First-principles data

r²SCAN predicts that D019 Ni₃Sn (uniaxial [0001] strain of +2%) has a DOS near E_F (about ±0.2 eV) of 0.610 states/eV per atom, an E_strained − E_unstrained of 3.897 meV atom⁻¹ and a stress along the uniaxial loading direction (positive for tension) of 4.963 GPa.
r²SCAN gives Au4B in R-3m (-2.4% biaxial strain in the (0001) plane, other dimensions held) an avg. NN distance r_NN of 2.318 Å, a shortest B–neighbor distance in the first coordination shell of 2.192 Å and a distance from boron to the furthest atom in its first coordination sphere of 2.211 Å.
r2SCAN+D3(BJ) predicts that Ba4PdCuZn2 in P-6m2 has a formation energy from the elements of -0.24 eV/atom.
rev-vdW-DF2 gives ordered Sn₀.₆₂₅Ge₀.₃₇₅O in #99 (under biaxial strain of -0.75% in the (001) plane) a theoretical band gap of 0.43 eV.
r²SCAN predicts that NaCaPbNbO₆ in #216 (remark: doubtful) has a m_h* (harmonic average over directions) of 1.475 m₀.
PET-OMat-S (machine-learned potential) gives FeRh2S4 in P-1 a Voigt–Reuss–Hill shear modulus of 41.10 GPa, a Young's modulus E in the Hill approximation of 102.8 GPa, a highest Gamma-point phonon wavenumber of the calculated cell of 353.7 1/cm, a ν_H of 0.251, a longitudinal wave speed c_L in a polycrystal of 4.652 km/s and a speed of sound (shear waves, polycrystal) of 2.684 km/s.
PBEsol+D3 predicts that KNaCu2S2 in Pmma (Cm order with 57% unlike pairs) has a theoretical band gap of 0.54 eV.
GGA-PBEsol gives MoNb2Si3Ge3 in C2 a formation energy from the elements of -0.47 eV/atom.
BEEF-vdW predicts that ruthenium(VIII) oxide (RuO₄) in #15 has a volume of 18.1 Å^3/atom.
HSE predicts that MoW₂Se₃Te₃ in #156 (under 1 GPa pressure) has a DOS near E_F (about ±0.2 eV) of 0.221 states/eV per atom.
vdW-DF3-opt2 gives Li₅PSe in #123 (remark: doubtful) a m_h* (harmonic average over directions) of 0.463 m₀.
r²SCAN predicts that ZnAl4As4Se in R3m has a bulk modulus of 73 GPa.
MACE-MPA-0 (machine-learned potential) predicts that CdZn₂O₃ in #156 (ε_biax = +2.25% in the (101̄0) plane, all other strains zero) has an E_strained − E_unstrained of 10.84 meV atom⁻¹ and an average of the two in-plane principal stresses (tension taken as positive) of 5.339 GPa.
HSE predicts that ScCu₂O₄ in #88 has a net magnetic moment μ of 0.14 μB/atom.
LAK predicts that Sc₄GeTe₃ in #221 has a volume of 25.3 Å^3/atom.
HSE gives VSe in Cmcm a maximum local spin moment of 2.514 Bohr magnetons.
TPSS predicts that Sr₂Ti₃O₈ in #12 has a volume of 13.5 Å^3/atom.
r²SCAN gives Ti₂In₃ in #43 a DOS near E_F (about ±0.2 eV) of 0.578 states/eV per atom.
LDA+U predicts that manganese monoxide (MnO) in #166 has a maximum local spin moment of 4.523 Bohr magnetons. Experimentally, it has an ordered moment of 4.7 μB (NaCl type, rhombohedrally distorted, for Mn).
HSE predicts that Cs₂H₂Te in #15 (under biaxial strain of +1% in the (010) plane) has a theoretical band gap of 3.47 eV.
r2SCAN+D3(BJ) predicts that C₂₂H₂F₁₀O₂S₃ in #2 (remark: doubtful: it includes the strain energy of another functional's geometry) has a formation energy from the elements of -0.50 eV/atom.
r2SCAN+D3(BJ) gives C₅₀H₅₆F₄N₄S₂ in #2 (remark: doubtful) a m_e* of 1.88 m₀.
GGA-PBEsol predicts that Ba2La2Cu2Se3S3 in Pm (+3% biaxial strain in the (001) plane) has a volume of 27.9 Å^3/atom.
r2SCAN+rVV10 predicts that FeIrMnGa in #216 has a volume of 13.4 Å^3/atom.
GGA-PBEsol predicts that gallium orthovanadate (GaVO₄) in #30 (remark: doubtful) has a m_e* of 1.98 m₀.
GGA-PBEsol gives CdSnS in #156 a DOS near E_F (about ±0.2 eV) of 0.329 states/eV per atom and a ⟨v_F⟩ of 7.784 10⁵ m/s.
GGA-PBEsol gives Sr₂Mg₂ZnGa₃Si₄ in #8 a frequency of the lowest Γ-point optical mode (negative values denote imaginary frequencies) of 81.01 1/cm.
GGA-PBEsol predicts that RuInF6 in R-3m (remark: not the ground state) has a bulk modulus of 14 GPa.
r²SCAN predicts that ZrGe₄SiN₈ in #82 has a ρ of 5.257 g cm⁻³, an avg. NN distance r_NN of 1.819 Å, a cell length a of 6.925 Å, a lattice parameter c of 6.875 Å and an average nearest-neighbor distance at the 4-coordinate Zr site of 2.006 Å.
PET-OMat-S (machine-learned potential) gives Cu7S5SeTe in R3m a volume of 19.0 Å^3/atom.
HSE predicts that Pd₅Sn₂ in #123 has a formation energy from the elements of -0.68 eV/atom.
r²SCAN gives KLaZrSnO₆ in #82 (ε_biax = +2% in the (110) plane, all other strains zero) a theoretical minimum direct band gap of 4.144 eV.